DFT results

formula & system & functional & remark & ⁷³Ge A-tensor principal component with the smallest absolute value [MHz] & ⁷³Ge principal hyperfine coupling constant of intermediate magnitude [MHz] & largest-magnitude principal value of the ⁷³Ge hyperfine tensor [MHz] \\
\hline
alpha-quartz germanium oxide & Y–N defect pair (Y$_{\mathrm{Ge}}$–N$_{\mathrm{O}}$), charge +1, spin 1/2, about C1 symmetry, nucleus: Ge with 3 O at 1.73 to 1.79 Å and 1 N at 1.89 Å, part of the defect, 1.89 Å from the atom with the most spin & HSE06 & a lower, rearranged state exists; the isotropic part lacks core polarization & 18.1 & 18.8 & 20.1 \\